Ti4Nb3Al (P4/mmm) by r²SCAN -> real part of the dielectric constant at a wavelength of 633 nm -9.2, imaginary dielectric function ε2(633 nm) 22
RhBi2 (Pnnm) by r²SCAN+rVV10 -> real part of the dielectric constant at a wavelength of 633 nm 14, imaginary dielectric function ε2(633 nm) 24
intermetallic Fe5Ir (P4/mmm) by r²SCAN -> real part of the dielectric constant at a wavelength of 633 nm 0.95, imaginary dielectric function ε2(633 nm) 20
titanium aluminum oxide (Ti6Al2O) (Fm-3m) by r²SCAN -> real part of the dielectric constant at a wavelength of 633 nm 3.5, imaginary dielectric function ε2(633 nm) 16
Ag2Nb3TeS6 (Amm2) by r²SCAN -> real part of the dielectric constant at a wavelength of 633 nm 13, imaginary dielectric function ε2(633 nm) 9.8
TaNb2Rh (P42/mmc) by r²SCAN -> real part of the dielectric constant at a wavelength of 633 nm -4.4, imaginary dielectric function ε2(633 nm) 38
Y3Pd8In (R3m) by r²SCAN -> real part of the dielectric constant at a wavelength of 633 nm -1.2, imaginary dielectric function ε2(633 nm) 24
intermetallic Sc4AgIn3 (P4/mmm) by r²SCAN -> real part of the dielectric constant at a wavelength of 633 nm 1.4, imaginary dielectric function ε2(633 nm) 17